Calculated properties

Formula	Space group	System	Theory	Surface energy [J/m2]
Nb₄Ru₅Co(100)	#12	13.3 Å thick	r²SCAN	2.77